Calculated properties

## VNbO4 (space group P-4m2)
MACE-MPA-0 (machine-learned potential) results
remark: without LO-TO splitting
highest zone-center phonon frequency: 616 cm-1

## Ca3BiPAs2 (space group P-6m2)
GGA-PBEsol results
formation energy: -0.48 eV/atom